Simulation summary

compound & case & functional & remark & initial-state O 1s binding energy relative to the average for oxygen in the defect-free film [eV] & initial-state ΔBE(O 1s) vs. the same atom without the defect [eV] \\
\hline
low-density non-crystalline InGaZnO₄ (mass density 5.53 g/cm³) & O atom (bonded to 2 In, 1 Ga and 1 Zn; to 2 In and 1 Ga without the defect; 3.43 Å from the defect) at an O vacancy holding one H (charge +1; as H on metal; the missing O was bonded to 3 Ga and 1 Zn; nearest metals Ga at 2.1 Å, Zn at 2.2 Å, Ga at 2.4 Å, Ga at 2.5 Å and Ga at 3.1 Å) & r2SCAN meta-GGA & not checked against measurements; a learned potential made the glass; the structure isn't a minimum in HSE06; without the cell's charged background, about 0.2 eV higher per unit of positive charge; with the core hole its sign may differ & 0.06 & 0.37 \\